Calculated properties

Calculations on aqueous [CeBr(H2O)8]²⁺ (tricapped trigonal prismatic, doublet) with B3LYP-D4/C-PCM with no outer waters yield a length of the Ce–Br bond of 3.121 Å, a shortest bond distance between cerium and an aqua ligand of 2.582 Å and a maximum Ce–O(water) bond length of 2.621 Å.